Simulation summary

the gas-phase reaction Si(NMe2)3(NEtMe) → SiH(NMe2)3 + MeN=CHMe was studied in ωB97M-V//PBE0-D3(BJ) (remark: not checked against measurements), where its one-step enthalpic barrier at 298 K equals 312.1 kJ/mol, its single-step barrier height in Gibbs free energy at 298 K and 1 bar equals 316 kJ/mol, its single-step barrier height in Gibbs free energy at 500 K and 1 bar equals 318 kJ/mol and its single-step barrier height in Gibbs free energy at 700 K and 1 bar equals 320 kJ/mol.
the oxidative addition reaction Rh(CH₂CHCH₂)(CO)₂ + H₂O → RhH(CH₂CHCH₂)(OH)(CO)₂ in the gas phase was studied in r²SCAN-D4//ωB97X-D3(BJ) (remark: the same calculation in ωB97M-V missed its lab check on activation energies), where its activation enthalpy ΔH‡ at 298 K for the singlet pathway from isolated reactants equals 142.9 kJ/mol.
Within PW6B95-D3(BJ)//ωB97X-D3(BJ), the oxidative addition reaction RhCl(CO) + CH₄ → RhH(CH₃)Cl(CO) in the gas phase (remark: the same calculation in ωB97M-V missed its lab check on activation energies) is found to have an activation enthalpy ΔH‡ at 298 K for the singlet pathway from isolated reactants of 7.0 kJ/mol.
the gas-phase reaction cyclo[C(CH3)CH2CH2CH2CH] → cyclo[C(CH3)CHCH2CHCH] + H2 was studied in r²SCAN-D4//PBE0-D3(BJ) (remark: the same calculation in ωB97M-V missed its lab check on main-group barriers), where its enthalpy barrier at 298 K for one step equals 220.2 kJ/mol.
Within CCSD(T)//PBE0-D3(BJ), the gas-phase reaction GeMe3(NHMe) → GeHMe3 + HN=CH2 (remark: not checked against measurements) is found to have a one-step enthalpic barrier at 298 K of 321.5 kJ/mol.
Within ωB97M-V//PBE0-D3(BJ), the gas-phase reaction Ge(OiPr)4 + H2S → Ge(OiPr)3(SH) + iPrOH (remark: not checked against measurements; the barrier from the reactants' complex may be much higher) is found to have an enthalpy of activation at 298 K (one step, relative to separated reactants) of 70.8 kJ/mol, a single-step Gibbs energy of the transition state relative to separated reactants at 298 K and 1 bar of 119 kJ/mol, a single-step Gibbs energy of the transition state relative to separated reactants at 500 K and 1 bar of 152 kJ/mol and a single-step Gibbs energy of the transition state relative to separated reactants at 700 K and 1 bar of 184 kJ/mol.
Within r²SCAN-D4//ωB97X-D3(BJ), the homogeneous gas reaction in which AlF₃ and SiH₂Cl₂ swap ligands to yield AlHF₂ and SiHCl₂F (remark: not checked against measurements; the saddle lies below the separated products) is found to have an activation enthalpy ΔH‡ at 298 K for the singlet pathway from isolated reactants of 19.8 kJ/mol.
Within r²SCAN-D4//ωB97X-D3(BJ), the gas-phase conversion of Rh(CH₂CHCH₂)(CO)₂ to Rh(CH₃O)(CO)₂ via protonolysis by CH₃OH with release of CH₃CHCH₂ (remark: the same calculation in ωB97M-V missed its lab check on activation energies; the saddle lies below the separated products) is found to have an activation enthalpy ΔH‡ at 298 K for the singlet pathway from isolated reactants of 27.6 kJ/mol.
the gas-phase reaction Ru(allyl)2(cod) + NH3 → Ru(allyl)(NH2)(cod) + propene (cod: 1,5-cyclooctadiene) was studied in CCSD(T)//PBE0-D3(BJ) (remark: not checked against measurements; the barrier from the reactants' complex may be much higher), where its enthalpy of activation at 298 K (one step, relative to separated reactants) equals 161.8 kJ/mol.
the gas-phase reaction SiH2Me2 + H2O → SiHMe2(OH) + H2 was studied in ωB97M-V//PBE0-D3(BJ) (remark: not checked against measurements; the barrier from the reactants' complex may be much higher), where its enthalpy of activation at 298 K (one step, relative to separated reactants) equals 146.3 kJ/mol, its single-step Gibbs energy of the transition state relative to separated reactants at 298 K and 1 bar equals 188 kJ/mol, its single-step Gibbs energy of the transition state relative to separated reactants at 500 K and 1 bar equals 217 kJ/mol and its single-step Gibbs energy of the transition state relative to separated reactants at 700 K and 1 bar equals 245 kJ/mol.
the gas-phase reaction Ag(OEt) → Ag(OH) + C2H4 was studied in r²SCAN-D4//ωB97M-V (remark: not checked against measurements; the program warned about an electronic state), where its one-step enthalpic barrier at 298 K equals 174.8 kJ/mol.
Within ωB97M-V//PBE0-D3(BJ), the gas-phase reaction ZrMe4 + NH3 → ZrMe3(NH2) + CH4 (remark: not checked against measurements; the barrier from the reactants' complex may be much higher) is found to have an enthalpy of activation at 298 K (one step, relative to separated reactants) of 31.3 kJ/mol, a single-step Gibbs energy of the transition state relative to separated reactants at 298 K and 1 bar of 73 kJ/mol, a single-step Gibbs energy of the transition state relative to separated reactants at 500 K and 1 bar of 100 kJ/mol and a single-step Gibbs energy of the transition state relative to separated reactants at 700 K and 1 bar of 127 kJ/mol.
Within CCSD(T)//ωB97X-D3(BJ), the gas-phase conversion of MoOCl₄ to MoO(NH₂NH)Cl₃ via protonolysis by N₂H₄ with release of HCl (remark: the same calculation in ωB97M-V missed its lab check on activation energies; its basis overbinds saddles with such heavy atoms, so the barrier is probably too low) is found to have an activation enthalpy ΔH‡ at 298 K for the singlet pathway from isolated reactants of -43.4 kJ/mol.
the gas-phase reaction BiMe3 + NH3 → BiMe2(NH2) + CH4 was studied in CCSD(T)//PBE0-D3(BJ) (remark: not checked against measurements; the barrier from the reactants' complex may be much higher), where its enthalpy of activation at 298 K (one step, relative to separated reactants) equals 184.1 kJ/mol.
Within CCSD(T)//PBE0-D3(BJ), the gas-phase reaction Rh(acac)(cod) → Rh(CH3)(cod) + CH3C(O)CHCO (acac: acetylacetonate, cod: 1,5-cyclooctadiene) (remark: the same calculation in ωB97M-V missed its lab check on main-group barriers; the saddle lies below the separated products; a bond opens before this saddle, over an unknown barrier) is found to have an enthalpy barrier at 298 K for one step of 173.2 kJ/mol.
Within CCSD(T)//ωB97X-D3(BJ), the gas-phase conversion of SiCl₄ to SiCl₃OH via protonolysis by H₂O with release of HCl (remark: the same calculation in ωB97M-V missed its lab check on activation energies) is found to have an activation enthalpy ΔH‡ at 298 K for the singlet pathway from isolated reactants of 95.8 kJ/mol.
Within r²SCAN-D4//ωB97X-D3(BJ), the gas-phase reaction Zr(N(CH3)2)4 + HOSiH2OSiH2OH → Zr(OSiH2OSiH2OH)(N(CH3)2)3 + HN(CH3)2 (path: proton relay through the neighboring OH; second reactant: a molecular model of a pair of neighbouring silanols; surface modeled: silica) (remark: not checked against measurements; the direct proton transfer may be lower) is found to have an activation enthalpy ΔH‡ at 298 K for the singlet pathway from isolated reactants of -76.8 kJ/mol.
the gas-phase reaction SbBr3 + HF → SbFBr2 + HBr was studied in ωB97M-V//PBE0-D3(BJ) (remark: not checked against measurements; the barrier from the reactants' complex may be much higher), where its enthalpy of activation at 298 K (one step, relative to separated reactants) equals 59.0 kJ/mol, its single-step Gibbs energy of the transition state relative to separated reactants at 298 K and 1 bar equals 99 kJ/mol, its single-step Gibbs energy of the transition state relative to separated reactants at 500 K and 1 bar equals 127 kJ/mol and its single-step Gibbs energy of the transition state relative to separated reactants at 700 K and 1 bar equals 155 kJ/mol.
Within PBE0-D3(BJ), the gas-phase reaction AlH3(NEtMe2) + HF → AlH2F(NEtMe2) + H2 (remark: not checked against measurements; the reactants first form a complex; the barrier from the reactants' complex may be much higher) is found to have an enthalpy of activation at 298 K (one step, relative to separated reactants) of -8.0 kJ/mol and a ΔS^‡ of the elementary step at 298 K and 1 bar, vs. separated reactants of -150 J/(mol K).
the gas-phase oxidative addition CoCp(CO) + CH3CH2I → Co(C2H5)CpI(CO) was studied in PW6B95-D3(BJ)//ωB97X-D3(BJ) (remark: the same calculation in ωB97M-V missed its lab check on activation energies; spin-contaminated; backside and radical paths weren't searched), where its activation enthalpy ΔH‡ at 298 K for the singlet pathway from isolated reactants equals 71.2 kJ/mol.
the gas-phase addition VOCl3 + CH3OH → V(CH3O)(OH)Cl3 was studied in ωB97M-V//ωB97X-D3(BJ) (remark: not checked against measurements), where its activation enthalpy ΔH‡ at 298 K for the singlet pathway from isolated reactants equals 126.7 kJ/mol.
the gas-phase reaction Mg(OEt)2 + H2O → Mg(OH)(OEt) + EtOH was studied in ωB97M-V//PBE0-D3(BJ) (remark: not checked against measurements; the saddle lies below the separated products; the reactants first form a complex; the barrier from the reactants' complex may be much higher), where its enthalpy of activation at 298 K (one step, relative to separated reactants) equals -79.3 kJ/mol, its single-step Gibbs energy of the transition state relative to separated reactants at 298 K and 1 bar equals -35 kJ/mol, its single-step Gibbs energy of the transition state relative to separated reactants at 500 K and 1 bar equals -5 kJ/mol and its single-step Gibbs energy of the transition state relative to separated reactants at 700 K and 1 bar equals 25 kJ/mol.
Within ωB97M-V//ωB97X-D3(BJ), the gas-phase reaction Ru(EtCp)(dmpd) + Si(NH2)4 → Ru(NHSi(NH2)3)(dmpd) + EtCpH (second reactant: a molecular model of an amino group; surface modeled: silicon nitride; EtCpH: 1-ethylcyclopentadiene, dmpd: 2,4-dimethylpentadienyl) (remark: not checked against measurements; the saddle lies below the separated products; another of the model's groups binds in the highest saddle, which may lie too low) is found to have an activation enthalpy ΔH‡ at 298 K for the singlet pathway from isolated reactants of 157.8 kJ/mol.
the gas-phase reaction SiCl3(NHMe) → SiHCl3 + HN=CH2 was studied in ωB97M(2)//PBE0-D3(BJ) (remark: not checked against measurements), where its one-step enthalpic barrier at 298 K equals 339.6 kJ/mol.
the gas-phase reaction BH2(NEtMe) → BH3 + MeN=CHMe was studied in CCSD(T)//PBE0-D3(BJ) (remark: not checked against measurements; the saddle lies below the separated products), where its one-step enthalpic barrier at 298 K equals 212.2 kJ/mol.
the gas-phase reaction Hhfac → CF3CCC(CF3)O + H2O (Hhfac: hexafluoroacetylacetone (enol), hfac: hexafluoroacetylacetonate) was studied in ωB97M-V//PBE0-D3(BJ) in PySCF (remark: this method missed its lab check on main-group barriers), where its enthalpy barrier at 298 K for one step equals 348.0 kJ/mol.
the gas-phase reaction SiCl3(NEt2) → SiHCl3 + EtN=CHMe was studied in CCSD(T)//PBE0-D3(BJ) (remark: not checked against measurements), where its one-step enthalpic barrier at 298 K equals 292.8 kJ/mol.
the gas-phase reaction AlH2(nPr) → AlH3 + propene was studied in PBE0-D3(BJ) (remark: the same calculation in ωB97M-V missed its lab check; the saddle lies below the separated products), where its one-step enthalpic barrier at 298 K equals 97.4 kJ/mol and its one-step entropy change on activation at 298 K and 1 bar equals -19 J/(mol K).
the gas-phase reaction GeMe3(NMe2) → GeHMe3 + MeN=CH2 was studied in PBE0-D3(BJ) (remark: not checked against measurements), where its one-step enthalpic barrier at 298 K equals 329.6 kJ/mol and its one-step entropy change on activation at 298 K and 1 bar equals 0 J/(mol K).
Within r²SCAN-D4//PBE0-D3(BJ), the gas-phase reaction CoCl2(tmeda) + SiH4 → CoHCl(tmeda) + SiH3Cl (tmeda: tetramethylethylenediamine) (remark: not checked against measurements; oxidative addition wasn't searched) is found to have an enthalpy of activation at 298 K (one step, relative to separated reactants) of 95.3 kJ/mol.
Within ωB97M-V//ωB97X-D3(BJ), the gas-phase ligand exchange GeH4 + SiH3N(CH3)2 → GeH3N(CH3)2 + SiH4 (remark: not checked against measurements) is found to have an activation enthalpy ΔH‡ at 298 K for the singlet pathway from isolated reactants of 139.8 kJ/mol.
Within PBE0-D3(BJ)//ωB97M-V, the gas-phase reaction VBr4 + NH3 → VBr3(NH2) + HBr (remark: not checked against measurements; the barrier from the reactants' complex may be much higher) is found to have an enthalpy of activation at 298 K (one step, relative to separated reactants) of 55.0 kJ/mol.